Computed values

Crystal; Symmetry; Case; Functional; Remark; Result; experiment
IrO₂; Pa3̄; -; GGA-PBEsol; -; formation energy -0.81 eV atom⁻¹; IrO2 (P42/mnm): formation enthalpy = -57.4 kcal/mol (298 K)
GaAl₅Ag₃Pd₃La₃; P2; pair in the far arrangement; optB88-vdW; -; near-Fermi-level density of states (DOS, window half-width ≈ 0.4 eV) 0.657 states/eV per atom; -
GaZnMg; P6̄m2; point defect Li_Zn, 1/12 substitution; r²SCAN; -; "lattice parameter a 4.315 Å; lattice constant c 3.242 Å; ΔV/V (per-atom volumes) 0.102 %"; -
Hf3C2O; C2/m; (100) surface, 9.7 Å film; GGA-PBEsol; -; WF 2.90 eV; -
ScGdO₃(010) surface; P2₁/m; 7.7 Å thick layer; GGA-PBEsol; -; conduction band minimum below the vacuum level 1.81 eV; -
Zn₂YBaGe₂; -; (112̄0) slab, film thickness ~8 Å, plane indexed on the ordered lattice, Cd replacing the outermost Zn atoms; r²SCAN; -; near-Fermi-level density of states (DOS, window half-width ≈ 0.2 eV) 0.595 states/eV per atom; -
PdCo₃V₁₂; Fm3̄; -; r²SCAN; -; formation energy -0.16 eV atom⁻¹; -
CoPdNi2Si4; Pm; Pt substituting for Ni (6-fold site), 12.5% Pt; r²SCAN; -; "lattice parameter a 5.300 Å; b lattice parameter 3.305 Å; lattice constant c 5.816 Å; doped-site bond distance d_avg, averaged over the 6 nearest neighbours 2.420 Å; ΔV/V (per-atom volumes) 1.794 %"; -
RuTaTi₄; C2/m; -; GGA-PBEsol; -; formation energy -0.25 eV atom⁻¹; -
Zn₂HgS₃(100) surface; Imm2; 5.8 Å thick layer; MACE-MPA-0 (machine-learned potential); -; surface energy σ 0.34 J m⁻²; -
Ge₂Sb₄STe₇; Cm; neutral point defect V_Te (site 4 of 7), pure-element reservoirs, 42-atom supercell; MS-PBEl; doubtful: it includes the strain energy of another functional's geometry; formation enthalpy 1.44 eV; -
MnV₃(110) surface; Fm3̄m; 8.2 Å thick layer; BLYP; doubtful: it includes the strain energy of another functional's geometry; surface energy σ 2.24 J m⁻²; -